one-shot HSE06 on r2SCAN+rVV10 orbitals and geometries gives a freestanding (101)-oriented Hf₀.₅Zr₀.₅O₂ thin film 7 cation layers thick, cut from the ferroelectric orthorhombic Pca2_1 phase (polar axis c, Hf and Zr in alternate planes, bare) (remark: not checked against measurements) a parent-crystal ΔE vs. bulk monoclinic (P21/c) of 66.1 meV per cation. PBEsol on r2SCAN+rVV10 geometries gives a T-phase (P42/nmc) ZrO₂ (100) film with 6 layers of metal ions and vacuum on both sides (indexed on a 3.6 × 3.6 × 5.2 Å cell, bare) (remark: not checked against measurements) a parent-crystal ΔE vs. bulk monoclinic (P21/c) of 78.7 meV per cation. PBEsol on r2SCAN+rVV10 geometries gives an antipolar Pbca HfO₂ (010) slab in vacuum (2 cation layers) (indexed on a 10.0 × 5.2 × 5.0 Å cell, bare) (remark: not checked against measurements) a parent-crystal ΔE vs. bulk monoclinic (P21/c) of 42.3 meV per cation.